{"compound": "CsNaBa4Ta6O20", "space_group": "P4mm", "method": "r²SCAN+rVV10", "calculated band gap [eV]": 2.31}
{"compound": "Li₃MgCd₂Te₃Br₃", "space_group": "Pmn2₁", "method": "evGW0", "calculated band gap [eV]": 2.98}